formula  symmetry  functional  n(0)  electronic dielectric constant  real part of the complex refractive index at 589 nm  zero-frequency electronic birefringence Δn(0)  birefringence at a wavelength of 589 nm  Abbe number Vd
SrScNpO6  P-31c  r2SCAN shifted to the HSE06 gap+SOC  2.01  4.05  2.09  0.160  0.183  16
Cs2K3TlBr6  C2/m  r2SCAN shifted to the HSE06 gap+SOC  1.72  2.94  1.75  0.015  0.018  25